When a pair made of a substitutional Zr impurity at the Hf site and a substitutional La impurity at the Hf site in polar orthorhombic hafnium dioxide in Pca2₁, No. 29 (charge 0, spin 1/2, about C1 symmetry, nucleus: O with 3 Hf at 2.11 to 2.24 Å and 1 La at 2.43 Å, 4.66 Å from the atom with the most spin) is calculated with r2SCAN on HSE06 geometries (remark: a lower, rearranged state exists; the electron may be partly the host's own; in a test radical the isotropic part was over 25% off the all-electron value), the isotropic ¹⁷O hyperfine coupling a is -5.14 MHz and the axial ¹⁷O hyperfine coupling b (A∥ = a + 2b) is -4.51 MHz.
When Hg on Al's site in α-Al2O3 in R-3c (charge +2, spin 1/2, about C1 symmetry, nucleus: O with 4 Al at 1.86 to 1.98 Å, 2.53 Å from the atom with the most spin) is calculated with DD-PBE0 on HSE06 geometries, the isotropic ¹⁷O hyperfine coupling a is -7.72 MHz, the axial ¹⁷O hyperfine coupling b (A∥ = a + 2b) is -7.29 MHz, the quadrupole coupling eQVzz/h of ¹⁷O is 2.03 MHz and the net spin on the atom (in its Voronoi cell) is 0.040 electrons.